crystal  space group  functional  ε1 at 633 nm  imaginary permittivity ε″ at 633 nm
Pd5Zn2In  I4/mmm  r2SCAN  -9.4  20